First-principles data

Crystal & Case & Theory & Remark & Segregation energy at the most stable site, relative to an interstitial site in bulk RhAl (negative = favourable) [eV] \\
\hline
interstitial carbon impurity at the Σ5 (310)[001] symmetric tilt grain boundary of CsCl-type RhAl & A = 0.84 nm² per solute & DFT-r2SCAN & not checked against measurements & -2.97 \\